DFT results

crystal & space group & method & volume [Å³ per atom] \\
\hline
MgHfFe4 & #216 & r²SCAN & 14.2 \\